Calculated properties

We ran PBE on the point defect V(Si) (q = 0) (next to 4 Si) in Si7 Sn1 [#215] (supercell size: 32 atoms, chemical potential limit: Si-rich) and found that its defect formation energy is 2.62 eV. When the point defect V(Sn) (q = 0) (site 1 of 6) in Si2 Sn3 [#8] (supercell size: 30 atoms, chemical potential limit: Si-rich) is calculated with PET-OMat-S (machine-learned potential), the defect formation energy is 2.36 eV. We ran LDA on the point defect Ag(Al) (q = 0) in Ag1 Al1 Cu1 [#156] (27-atom supercell, referenced to the pure elements) (remark: doubtful: it includes the strain energy of another functional's geometry) and found that its defect formation energy is 0.32 eV. When the point defect Sb(Fe) (q = 0) in Fe1 Ni6 Sb1 [#123] (32-atom supercell, referenced to the pure elements) is calculated with MS2 (remark: doubtful: it includes the strain energy of another functional's geometry), the defect formation energy is -0.11 eV. We ran PBEsol on the point defect Ni(Si) (q = 0) (next to 2 Ir, 4 Ni and 6 Si) in Ir1 Ni1 Si2 [#25] (32-atom supercell, referenced to the pure elements) and found that its defect formation energy is 1.30 eV. We ran PET-MAD-S 1.6 (machine-learned potential) on the point defect V(Cd) (q = 0) (next to 3 S and 1 Te) in Cd2 S1 Te1 [#156] (36-atom supercell, referenced to the pure elements) and found that its defect formation energy is 2.62 eV. When the point defect V(Te) (q = 0) (site 1 of 3) in Ge3 Sn1 Te4 [#8] (24-atom supercell, referenced to the pure elements) is calculated with PBE, the defect formation energy is 2.04 eV. When the point defect S(Se) (q = 0) (site 3 of 3) in In4 S1 Se3 [#156] (32-atom supercell, referenced to the pure elements) is calculated with PBE+D4 (remark: doubtful: it includes the strain energy of another functional's geometry), the defect formation energy is -0.25 eV. When a neutral Ni vacancy in CoNiSi4 [P4/mmm] (24-atom cell, from the pure elements) is calculated with RPBE (remark: doubtful: it includes the strain energy of another functional's geometry), the defect formation energy is 2.18 eV. We ran PBE on the point defect Cu(i) (q = 0) in Hg3 Se1 Te4 Zn2 [#8] (30-atom supercell, referenced to the pure elements) (remark: doubtful: it includes the strain energy of another functional's geometry) and found that its defect formation energy is 1.37 eV. When the point defect V(S) (q = 0) (site 4 of 4) in Mo3 S8 W1 [#25] (24-atom supercell, referenced to the pure elements) is calculated with optB88-vdW (remark: doubtful: it includes the strain energy of another functional's geometry), the defect formation energy is 3.26 eV. We ran r2SCAN on the point defect Al(Ru) (q = 0) in Al2 Ru1 [#139] (supercell size: 27 atoms, chemical potential limit: Al-rich) (remark: doubtful: it includes the strain energy of another functional's geometry) and found that its defect formation energy is 0.53 eV. When the point defect V(In) (q = 0) (site 2 of 3) in Ga1 In3 P4 [#1] (32-atom supercell, referenced to the pure elements) is calculated with PBE+D3(BJ) (remark: doubtful: it includes the strain energy of another functional's geometry), the defect formation energy is 4.01 eV. We ran PBEsol on the point defect O(i) (q = 0) in Ir1 O2 [#136] (supercell size: 24 atoms, chemical potential limit: Ir-rich) and found that its defect formation energy is 4.70 eV. When a neutral Fe-on-Bi antisite in rhombohedral BiFeO3 [R3c] (30-atom cell, from the pure elements) is calculated with PBEsol, the defect formation energy is 1.33 eV. When the point defect Pt(Mo) (q = 0) in Mo1 Pt2 [#71] (supercell size: 27 atoms, chemical potential limit: Pt-rich) is calculated with PET-OMat-S (machine-learned potential), the defect formation energy is -0.31 eV. When the point defect Se(Mo) (q = 0) (site 2 of 3) in Mo3 Se8 W1 [#25] (24-atom supercell, referenced to the pure elements) is calculated with MACE-MPA-0+D3(BJ) (machine-learned potential), the defect formation energy is 3.99 eV. When the point defect Li(i) (q = 0) in trigonal Te [#152] (27-atom supercell, referenced to the pure elements) is calculated with PET-OMat-S+D3(BJ) (machine-learned potential), the defect formation energy is -0.74 eV. We ran PET-MAD-S 1.6 (machine-learned potential) on the point defect V(Cu) (q = 0) in Al7 Cu1 [#10] (supercell size: 32 atoms, chemical potential limit: Al-rich) and found that its defect formation energy is 0.77 eV. When the point defect V(O) (q = 0) (site 3 of 3) in Ba1 O6 Sr1 Ta2 [#123] (30-atom supercell, referenced to the pure elements) is calculated with SevenNet-l3i5 (machine-learned potential), the defect formation energy is 6.08 eV. When the point defect Ge(i) (q = 0) in diamond-cubic Ge [#227] (32-atom supercell, referenced to the pure elements) is calculated with PBEsol (remark: doubtful), the defect formation energy is 3.35 eV. We ran PET-OMat-S (machine-learned potential) on the point defect Zr(Sn) (q = 0) in Ba3 O9 Sn2 Zr1 [#123] (30-atom supercell, referenced to the pure elements) and found that its defect formation energy is -5.74 eV. We ran PET-MAD-S 1.6 (machine-learned potential) on the point defect Pt(i) (q = 0) in Pt1 S3 Te1 W1 [#156] (24-atom supercell, referenced to the pure elements) (remark: doubtful: it includes the strain energy of another functional's geometry) and found that its defect formation energy is 0.98 eV. When a neutral Sb vacancy in BaMn2Sb2 [I4/mmm] (25-atom cell, from the pure elements) is calculated with PBEsol, the defect formation energy is 2.70 eV.